Simulation summary

r2SCAN+rVV10 predicts that the reaction Ti-O + HF → Ti-F + H-O of one molecule with one Ti-O bond in glassy SrTiO<sub>3</sub> (at one 1.79 Å bond picked for a low transition state, with the attacked Ti bonded to 5 O, and the leaving O to 2 Ti and 1 Sr at angles of 106° and 157° to the bond, in the product) (remark: a learned potential made the glass; other bonds change too; the molecule falls apart with no barrier; the attacked bond doesn't fully break) has a r(Ti_attacked–O_leaving) of 2.01 Å, a separation between the Ti under attack and the incoming molecule's F of 2.06 Å, an internuclear distance r from the transferred H to the F of the attacking molecule of 2.31 Å and an interatomic distance between the departing O and the migrating H of 1.00 Å.